First-principles data

(010)-oriented WInO₄ surface in Cmmm, 10.5 Å thin film
functional: r2SCAN
mean nearest-neighbour distance: 1.987 Å
z_max − z_min of the slab's atomic positions: 9.671 Å
shortest interatomic distance: 1.906 Å

Cu₂CdSiTe₄ in Fmm2
functional: PET-OMat-S (machine-learned potential)
V/N: 28.7 Å^3/atom